Calculations on orthorhombic Ca₂SnO₄ (calcium orthostannate) (Pbam) with DFT-r2SCAN yield a density of 4.79 g/cm³, an energy above competing phases of -26 meV/atom and a cohesive energy of 5.42 eV/atom.
With DFT-r2SCAN, we obtain for orthorhombic Ni₂Ru₄Sn₅Y₃ (Immm) a density of 8.42 g/cm³, an energy above competing phases of 74 meV/atom, a cohesive energy of 4.93 eV/atom and a states at Fermi level of 0.73 per eV per atom.
With DFT-r2SCAN, we obtain for orthorhombic Li₂P₂Rh (Cmc2₁) a density of 4.03 g/cm³, a cohesive energy of 3.91 eV/atom and a states at Fermi level of 0.253 per eV per atom.
With r2SCAN+rVV10, we obtain for tetragonal Au₂BrCl (P4₂cm) a density of 8.21 g/cm³, an energy above competing phases of 15 meV/atom and a cohesive energy of 2.81 eV/atom.